DFT results

| crystal | symmetry | case | functional | remark | b(⁹¹Zr) (axial hf coupling, A∥ = a + 2b) [MHz] |
|---|---|---|---|---|---|
| monoclinic zirconia | P2_1/c, no. 14 | Ca replacing Zr (Ca_Zr), charge -1, spin 1/2, about C1 symmetry, nucleus: Zr with 7 O at 2.04 to 2.24 Å, 2.12 Å from the atom with the most spin | DD-PBE0 on HSE06 geometries | this charge is never the stable one; the isotropic part lacks core polarization | 0.57 |